Crystal	Space group	Theory	Remark	Result
Cd2P2O7	P-1	HSE06	-	computed direct gap E_g^dir 5.12 eV; bandgap calculated with spin–orbit coupling (SOC) 4.75 eV
zinc fluoborate	No. 12	r2SCAN+rVV10	-	computed direct gap E_g^dir 7.23 eV
BaSiAs2	No. 15	r2SCAN+rVV10	-	computed direct gap E_g^dir 0.90 eV
SrPbCl4	I41/amd	HSE06	-	computed direct gap E_g^dir 5.37 eV; bandgap calculated with spin–orbit coupling (SOC) 4.30 eV; computed minimum vertical band gap in the presence of SOC 4.69 eV
Ca2CoPtO6	P-1	HSE06	-	computed direct gap E_g^dir 0.69 eV
Ba2Ca2Sb2O	No. 139	r2SCAN+rVV10	-	computed direct gap E_g^dir 0.69 eV; bandgap calculated with spin–orbit coupling (SOC) 0.48 eV
SrPaO2N	I4/mcm	HSE06	-	computed direct gap E_g^dir 3.62 eV; bandgap calculated with spin–orbit coupling (SOC) 3.23 eV; computed minimum vertical band gap in the presence of SOC 3.31 eV
K3PmY2Se6	No. 12	r2SCAN+rVV10	4f levels left out	computed direct gap E_g^dir 2.69 eV